Calculated properties

crystal & system & theory & remark & result \\
\hline
pristine W(110) & MoO2Cl2 adsorbed on a full inhibitor layer of aniline (bound by aniline → C6H6N* + ½ H2; 2.7 per nm²), 1.48 nm² cell, gas at 10 Pa & transition-state theory on rev-vdW-DF2//r2SCAN+rVV10 & not checked against measurements; with estimated vibrations & log₁₀ of the equilibrium fractional surface coverage of the undissociated molecule at 400 °C, reactions excluded 0.0 \\
a-HfO2 with an OH site density of 6.7 sites/nm² & reaction O-H* + Hf(NMe2)4 → O-Hf(NMe2)3* + HNMe2 (Hf(NMe2)4 = tetrakis(dimethylamido)hafnium) at a full inhibitor layer of benzotriazole (bound by benzotriazole + OH* → C6H4N3* + H2O; 4.2 per nm²), 1.19 nm² cell, gas at 10 Pa & transition-state theory on rev-vdW-DF2//r2SCAN+rVV10 & not checked against measurements; a higher saddle may lie on the way; a surface atom is drawn up, over an unknown barrier; an unconfirmed saddle; one patch of a glass that a learned potential made; with estimated vibrations & lg(r_net / s⁻¹) per site, competing pathways excluded, T = 150 °C -36.1; lg(r_net / s⁻¹) per site, competing pathways excluded, T = 250 °C -30.3; lg(r_net / s⁻¹) per site, competing pathways excluded, T = 350 °C -26.3 \\
Si(100)-(2×1), with one NH2 and one H on each dimer, and every NH2 on the same side of the row & reaction N-H* + MoOCl4 → N-MoOCl3* + HCl, 1.18 nm² cell & HSE06-D3(BJ)//r2SCAN+rVV10 & r2SCAN+rVV10 missed its lab check on barriers; an electron probably moves on adsorption; the path was followed in a higher electronic state & activation barrier relative to the adsorbed state 0.90 eV \\
wurtzite CoO(0001) with 5.7 bridging OH per nm² (a model of cobalt's native oxide) & reaction O-H* + Mo(NtBu)2(NMe2)2 → O-Mo(NtBu)2(NMe2)* + HNMe2 (Mo(NtBu)2(NMe2)2 = bis(tert-butylimido)bis(dimethylamido)molybdenum), 1.40 nm² cell, gas at 10 Pa & transition-state theory on HSE06-D3(BJ)//r2SCAN+rVV10 & not checked against measurements & kB T² d ln k_des/dT for the gaseous product at 250 °C 0.67 eV; log10[k_des(product) (s⁻¹)] at 250 °C 12.0 \\
pristine Ru(0001) & triisobutylaluminium adsorbed on a full inhibitor layer of (dimethylamino)trimethylsilane (bound by SiMe3(NMe2) → SiC5H14N* + ½ H2; 1.9 per nm²), less one molecule per cell,, 1.57 nm² cell & transition-state theory on r2SCAN+rVV10 & not checked against measurements; with estimated vibrations & Arrhenius activation energy Ea,des for desorption of the intact molecule, T = 250 °C 2.41 eV; log10 of the desorption prefactor of the molecularly adsorbed species in s⁻¹ at 250 °C 19.5; decadic logarithm of the molecular desorption rate constant in s⁻¹ at 150 °C -9.2; decadic logarithm of the molecular desorption rate constant in s⁻¹ at 250 °C -3.7; decadic logarithm of the molecular desorption rate constant in s⁻¹ at 350 °C 0.0 \\
AlN(0001), with NH2 on three in four of the top Al atoms and NH3 on the rest, carrying the product of N-H* + MoO2Br2 → N-MoO2Br* + HBr & reaction MoO2Br* + H2 → MoHO2* + HBr, 1.00 nm² cell, gas at 10 Pa & transition-state theory on ωB97M-V//r2SCAN+rVV10 & not checked against measurements; an unconfirmed saddle; the adsorbed by-product has given its proton to another atom; the polar slab has an unscreened field; the precursor's own reaction is doubtful; with estimated vibrations & log10 of the backward rate constant (s⁻¹) at 250 °C 9.5 \\
amorphous Al2O3 with 7.2 OH per nm² after the reaction O-H* + Ru(C6H6)(chd) → O-Ru(C6H6)(chd·H)* & H2 adsorbed, 1.11 nm² cell, gas at 10 Pa & transition-state theory on rev-vdW-DF2//r2SCAN+rVV10 & not checked against measurements; one patch of a glass that a learned potential made; the slab has a lower form & log₁₀ of the equilibrium fractional surface coverage of the undissociated molecule at 250 °C, reactions excluded -7.7 \\
bare Pt(111) & reaction C2H3O2* → C2H2O + HO* at a full inhibitor layer of acetic acid (bound by AcOH → C2H3O2* + ½ H2; 7.2 per nm²), 1.67 nm² cell & transition-state theory on r2SCAN+rVV10 & this method missed its lab check on layers' densities and losses; a higher saddle may lie on the way; the saddle may be that of another motion; with estimated vibrations & base-10 logarithm of the forward frequency factor in s⁻¹ at 250 °C 13.4; log10 of the forward rate constant in s⁻¹ at 250 °C -20.4 \\